[vdW-DF] W6B3C in Amm2: N(E) within ~0.2 eV of EF = 0.534 states/eV per atom
[HSE06] Mn2CoGa in P4mm, on the lattice of Mn2CoAl (remark: doubtful: it relaxed to a cell whose proportions differ from the given one's by over 8%): N(E) within ~0.2 eV of EF = 0.264 states/eV per atom, spin polarisation of the electronic states near the Fermi level = -14.22 %, highest spin magnetic moment among all atomic sites = 4.391 μ_B